Within r2SCAN + spin-orbit coupling, FeAs$_{4}$ (C2/c) is found to have a valence-band spin splitting of 0.00 meV, a linear spin-splitting coefficient for holes of 0.00 eV Å, a spin-splitting energy ΔE (CB) of 0.00 meV and a spin-splitting coefficient α for conduction electrons of 0.00 eV Å.